Calculations on K3ClBr2 (P-3m1) with rSCAN yield an atomic volume of 34.2 A^3/atom.